Calculated properties

Crystal  Functional  Remark  Surface reaction energy ΔE, each adsorbate in its own cell [eV]
the reaction Mo(HF)NF3* → MoNF3* + HF* on Mo/N-terminated β-Mo2N(001)  optB88-vdW//rev-vdW-DF2  this method puts whole depositions too far uphill  -0.06